Computed values

Within r²SCAN+rVV10, AgIrBr4 in #12 is found to have a theoretical least direct gap with spin-orbit coupling of 1.49 eV.

Within r²SCAN+rVV10, Pb3Bi2Se6 in R-3m is found to have a theoretical least direct gap with spin-orbit coupling of 0.17 eV.

Within r²SCAN+rVV10, C9H15F6N3O3PRe in #4 is found to have a theoretical least direct gap with spin-orbit coupling of 4.15 eV.

Na3Bi2Cl9 in #150 was studied in r²SCAN+rVV10, where its theoretical least direct gap with spin-orbit coupling equals 2.64 eV.

Rb2ThS3 in #12 was studied in r²SCAN+rVV10, where its theoretical least direct gap with spin-orbit coupling equals 3.35 eV.

K3BiSe3 in P213 was studied in r²SCAN+rVV10, where its theoretical least direct gap with spin-orbit coupling equals 2.05 eV.

Within r2SCAN, AuRhO2 in #194 is found to have a theoretical least direct gap with spin-orbit coupling of 1.48 eV.

Within r²SCAN+rVV10, RbTlSn2Br6 in C2/c is found to have a theoretical least direct gap with spin-orbit coupling of 2.29 eV.

Within r2SCAN, K5GaSn2 in #11 is found to have a theoretical least direct gap with spin-orbit coupling of 0.58 eV.

Within r²SCAN+rVV10, Cs2K2ZnSb2 in R-3m is found to have a theoretical least direct gap with spin-orbit coupling of 1.06 eV.

Y2GeTe4 in #12 was studied in r²SCAN+rVV10, where its theoretical least direct gap with spin-orbit coupling equals 1.00 eV.

MgGeTe2 in #166 was studied in r²SCAN+rVV10, where its theoretical least direct gap with spin-orbit coupling equals 1.42 eV.

Within r²SCAN+rVV10, K2YbMgBi2 in #115 is found to have a theoretical least direct gap with spin-orbit coupling of 0.07 eV.

Within r²SCAN+rVV10, BiAuS2 in #1 is found to have a theoretical least direct gap with spin-orbit coupling of 1.00 eV.

AgCu3Ta4O12 in #204 was studied in r2SCAN, where its theoretical least direct gap with spin-orbit coupling equals 0.15 eV.

Within r²SCAN+rVV10, YBiBr6 in #5 is found to have a theoretical least direct gap with spin-orbit coupling of 2.83 eV.